Computed values

DFT (PBEsol) run on α-cristobalite SiO2(101) with 4.9 single silanols per nm², band of the O-H stretch of hydrogen-bonded OH bonded to Hf and Si (one mode per cell) at the reacting site before the step O-HfCl3* + iPrOH → O-HfCl2(OiPr)* + HCl (earlier: HfCl4 binds at O-H and loses Cl as HCl), 1.6 nm² cell (remark: such values missed their lab check in r2SCAN+rVV10) finished: harmonic wavenumber = 3267 cm-1